r2SCAN+rVV10 run on amorphous HfO2 (6.7 OH/nm²), etch step HF(g) → F (on 1 Hf) + H (on 1 O) (HF splitting its H-F bond, starting over Hf and O), 1.19 nm^2 surface supercell (remark: one patch of a glass that a learned potential made) finished: zero-point correction to the activation barrier (from the adsorbed state) = -0.02 eV, zero-point correction to the transition-state energy (relative to the separated reactants) = 0.04 eV, zero-point correction to the adsorption energy before reaction = 0.07 eV, zero-point correction to the reaction energy (from the separated reactants to the product) = 0.10 eV
HSE06 on r2SCAN geometries run on amorphous In-Ga-Zn oxide (In:Ga:Zn = 3:2:1), Zn atom (bonded to 4 O at 1.89 to 2.05 Å) (the higher in coupling of 2 such), defect-free, quenched sample 2 (remark: such values missed their lab check; a learned potential made the glass) finished: quadrupole coupling C_Q of ⁶⁷Zn = 21.4 MHz
LAK on r2SCAN geometries run on amorphous gallium zinc oxide with an atomic Ga:Zn ratio of 1:1, O atom (bonded to 3 Ga and 1 Zn at 1.96 to 2.09 Å), quenched structure 2, no defects (remark: such values missed their lab check; a learned potential made the glass) finished: quadrupole coupling C_Q of ¹⁷O = 2.14 MHz
r2SCAN meta-GGA run on a-InGaZnO (In:Ga:Zn = 1:4:1), O atom (bonded to 3 Ga; 2.84 Å from the defect) at an O vacancy (charge 0; the missing O was bonded to 1 In and 2 Ga; nearest metals Ga at 1.6 Å, Ga at 1.7 Å, In at 2.0 Å, Ga at 3.0 Å and Ga at 3.3 Å) (remark: not checked against measurements; a learned potential made the glass; with the core hole its sign may differ) finished: initial-state O 1s binding-energy shift (relative to its element's mean in the defect-free film) = 0.34 eV, initial-state O 1s binding-energy shift (relative to the same atom without the defect) = -0.12 eV
r2SCAN+rVV10 run on α-cristobalite SiO2(101) with 4.9 single silanols per nm², gain peak (mostly the O-C stretch of CH3 bonded to O) in the infrared difference spectrum (after less before, reacting groups only, field normal to the surface, 20 cm-1 line width) of the step O-H* + Hf(OMe)4 → O-Hf(OMe)3* + MeOH, 1.6 nm² cell (remark: such values missed their lab check in r2SCAN+rVV10; the product may have lower forms) finished: harmonic wavenumber = 1213 cm-1
r2SCAN on HSE06 geometries run on rutile (TiO2), V_Ti defect, charge 0, spin 1, about C1 symmetry, nucleus: Ti with 6 O at 1.80 to 2.06 Å, 4.04 Å from the atom with the most spin (remark: the state is in doubt; the sign means little, as η is near 1) finished: quadrupole coupling eQVzz/h of ⁴⁷Ti = -23.0 MHz
CCSD(T)//ωB97X-D3(BJ) run on the gas-phase dissociative ionization e⁻ + H3PO3 → HOPHO + OH⁺ + 2 e⁻, parent molecule: phosphonic acid (remark: not checked against measurements) finished: thermochemical threshold energy at 0 K = 18.04 eV
r2SCAN+rVV10 run on AlMe3 adsorbed on bare C54-TiSi2(001), coverage 0.64 per nm², intact (remark: the thin slab distorts; the surface is metastable, as it has a lower form; a bond of the surface opens) finished: shortest bond from adsorbate Al to surface Ti = 2.93 Å, shortest bond from adsorbate Al to surface Si = 2.58 Å, shortest bond from adsorbate C to surface Ti = 2.35 Å, shortest bond from adsorbate H to surface Ti = 2.10 Å, largest change in Al-C bond length on adsorption = 0.167 Å, largest change in C-H bond length on adsorption = 0.020 Å
r2SCAN+rVV10 run on HfCp(NMe2)3 adsorbed on hydroxylated hexagonal La2O3(0001), with 10.0 OH per nm², molecular adsorption, coverage 0.83 nm⁻² (remark: not checked against measurements; one of several forms of this termination; the surface is metastable, as it has a lower form) finished: adsorption energy (negative if bound) = -1.36 eV
transition-state theory on r2SCAN+rVV10 (no better than guessing on published processes) run on clean Co(0001) compared with amorphous SiO2 with an OH density of 4.1 nm⁻², initial uptake of tricarbonyl(trimethylenemethane)ruthenium with no inhibitor, partial pressure of the precursor: 10 Pa (remark: this method missed its lab check on sticking probabilities; first steps on ideal surfaces, not a film's selectivity; one patch of a glass that a learned potential made; the reference surface relaxed to a lower form; the slab has a lower form; this approach missed its lab check on selectivity; uptake on Co(0001) may be too high) finished: log10 of the uptake rate on Co(0001) over that on SiO2 (150 °C) = 7.6
PBEsol on HSE06 geometries run on bixbyite In2O3 (No. 206), N_O-Si_In, charge +1, spin 1/2, on the In site with 6 O at a mean 2.19 Å, about C1 symmetry, nucleus: In with 1 N at 2.08 Å and 5 O at 2.16 to 2.48 Å, 2.08 Å from the atom with the most spin (remark: this charge is never the stable one) finished: quadrupole coupling eQVzz/h of ¹¹⁵In = -270 MHz, net spin on the atom (in its Voronoi cell) = -0.008 electrons
HSE06 + Boltzmann transport with a constant mean free path run on lithium rhodium germanide LiRh2Ge (No. 225), r2SCAN-relaxed structure (remark: not checked against measurements) finished: transverse orbital magnetoresistance Δρ/ρ (averaged over three axes, with field times mean free path at 100 T nm) = 0.29 %, transverse orbital magnetoresistance Δρ/ρ (averaged over three axes, with field times mean free path at 1000 T nm) = 14 %, longitudinal orbital magnetoresistance Δρ/ρ (averaged over three axes, with field times mean free path at 100 T nm) = 0.084 %, longitudinal orbital magnetoresistance Δρ/ρ (averaged over three axes, with field times mean free path at 1000 T nm) = 2.3 %
r2SCAN meta-GGA run on amorphous InGaZnO4 of low density (5.53 g/cm³), O atom (bonded to 3 In and 1 Zn; 3.68 Å from the defect) at interstitial H (charge -1; as a hydroxyl; nearest metals Ga at 2.4 Å, In at 2.6 Å, In at 2.8 Å, Ga at 2.8 Å and In at 2.8 Å) (remark: not checked against measurements; a learned potential made the glass; the structure isn't a minimum in HSE06; metals trap two of the electrons, and in HSE06 such forms are almost never as stable as charge +1; includes a lasting rearrangement of the glass; without the cell's charged background, about 0.2 eV higher per unit of positive charge; with the core hole its sign may differ) finished: initial-state O 1s binding-energy shift (relative to its element's mean in the defect-free film) = -0.36 eV, initial-state O 1s binding-energy shift (relative to the same atom without the defect) = 0.00 eV
rev-vdW-DF2 run on SiHN(C(CH3)(NCH3))(CH3)* → SiN(C(CH3)(NCH3))(CH3)* + H* on the Ni-terminated δ-Ni2Si(100) surface (b < a < c) (remark: the surface itself rearranges) finished: Si-H distance in the transition state (breaking bond) = 2.64 Å, magnitude of the transition state's imaginary frequency (rigid slab) = 176 cm-1, net Bader charge on the adsorbate in the transition state = 0.13 e, zero-point correction to the forward barrier = -0.05 eV
r2SCAN-D4//ωB97X-D3(BJ) run on the gas-phase dissociation BH(OEt) → B(OEt) + H (remark: not checked against measurements) finished: bond dissociation energy at 0 K = 2.63 eV
ωB97M-V//PBE0-D3(BJ) run on gas-phase reaction Te(OMe)2 → TeH(OMe) + HCHO (remark: not checked against measurements) finished: reaction enthalpy at 298 K = 68.5 kJ/mol, Gibbs energy of reaction at 298 K and 1 bar = 20 kJ/mol, Gibbs energy of reaction at 500 K and 1 bar = -14 kJ/mol, Gibbs energy of reaction at 700 K and 1 bar = -48 kJ/mol